Simulation summary

CsBiNb2O7 (cesium bismuth niobium oxide) in Pmc21 was studied in HSE06, of the electrons alone, at long wavelengths, where its optical birefringence equals 0.145 and its n equals 2.041.

Within r2SCAN, from the optical spectrum, intermetallic Na2Ag2Sn in R-3m is found to have an intraband plasma energy ħω_p of 5.29 eV.